* polar orthorhombic (Pca21) HfO2 with Sc on 12.5% of the cation sites and compensating vacancies on 3.12% of the O sites, (001) film at -2% biaxial strain, one quasi-random Hf28Sc4O62 cell, single domain, axis 1 the long one and 3 along the polarization as counted from fluorite: DFT (r2SCAN) (remark: not checked against measurements) elastic stiffness constant C44 85 GPa, elastic stiffness constant C55 80 GPa, elastic stiffness constant C66 123 GPa
* a-InGaO (In:Ga = 3:1), O atom (bonded to 1 In and 2 Ga; 2.98 Å from the defect) at an O vacancy (charge +2; the missing O was bonded to 1 In and 2 Ga; nearest metals Ga at 2.0 Å, Ga at 2.1 Å, In at 2.2 Å, Ga at 3.2 Å and In at 3.2 Å): DFT (r2SCAN) (remark: not checked against measurements; a learned potential made the glass; without the cell's charged background, about 0.2 eV higher per unit of positive charge; with the core hole its sign may differ) O 1s BE shift (initial state only) vs. mean O BE of the defect-free film -0.08 eV, initial-state O 1s core-level binding energy shift relative to the same atom in the defect-free structure 0.05 eV
* N vacancy in a stack of monoclinic ZrO2(010) between TiN(001) electrodes with 5.5 more O per nm², at a depth of 4.3 Å into the electrode from interface 1, bonded to 6 Ti, 9.2×10¹³ cm⁻²: DFT (r2SCAN) (remark: one site in one model; not checked against measurements) formation energy at the metal gate Fermi level, chemical potential from N2 molecules 3.20 eV
* gaseous AlH(CH3)Cl, 10 Pa in 100 Pa N2: unimolecular rate theory on PBE0-D3(BJ) (remark: the same calculation in ωB97M-V missed its lab check on main-group rates) log10 of the total rate of unimolecular breakdown in one step, in s⁻¹, at 100 °C -26.1, log10 of the total rate of unimolecular breakdown in one step, in s⁻¹, at 200 °C -17.8, log10 of the total rate of unimolecular breakdown in one step, in s⁻¹, at 300 °C -12.3, log10 of the total rate of unimolecular breakdown in one step, in s⁻¹, at 400 °C -8.4, temperature at which the overall one-step unimolecular dissociation rate reaches 0.01 s⁻¹ 670 °C